First-principles data

## 1T-HfS2 (P-3m1), sheet, 3 layers
PBE+D3(BJ) results
ionization energy: 6.31 eV

## B1 zirconium carbide, neutral point defect v_C, 32-atom cell, C-rich
PBE results
remark: doubtful: it includes the strain energy of another functional's geometry
formation energy E_f: 1.18 eV

## ordered LaNi4Al0.5Ga0.5 (P-6m2)
PBEsol results
transverse elastic wave velocity in the polycrystal: 2.751 km/s
elastic Debye temperature θ_D: 376.1 K

## Si3H, 2D sheet, with F for the outermost H
HSE06 results
calculated VBM–CBM gap: 1.58 eV

## Sb3GaSe4Te2, point defect Br_Se (site 1 of 4) in a sheet, 1 in 8
HSE06 results
remark: doubtful
total spin moment per cell: 0.000 μB
maximum site-projected spin moment: 0.052 μB

## MoSi2-type Hf2Cu (I4/mmm)
r²SCAN results
DOS near E_F (about ±0.2 eV): 0.453 states/eV per atom
⟨v_F⟩: 3.953 10⁵ m/s

## Si3CGe2 (P3m1), neutral point defect F_i, 24-atom cell
revPBE results
DOS near E_F (about ±0.4 eV): 0.190 states/eV per atom

## BaSi2 (barium disilicide) (P6/mmm), (11-20) surface, 8.2 Å film
PBE+D3(BJ) results
remark: doubtful
DOS near E_F (about ±0.2 eV): 0.391 states/eV per atom

## 3C-silicon carbide (F-43m), point defect As_C, 1 in 27
PBE+D3(BJ) results
remark: doubtful: it includes the strain energy of another functional's geometry
substitution energy E_sub: 3.68 eV

## ZnNi2O4 (I41/a), Li substituting for Zn, 1 in 4
PBEsol results
DOS near E_F (about ±0.4 eV): 0.521 states/eV per atom
electron spin polarization in an energy window around E_F: 73.70 %
total spin moment per cell: 6.924 μB
maximum site-projected spin moment: 0.672 μB

## In2AlPSb2 (Imm2), (010) surface, 8.8 Å film
PBEsol results
surface energy: 0.55 J m-2

## CdI2-type tin diselenide, 2D sheet, 2 layers
PBE+D3(BJ) results
calculated VBM–CBM gap: 0.63 eV
observed: bulk SnSe2 (P-3m1): band gap = 1.05 eV (approximate value)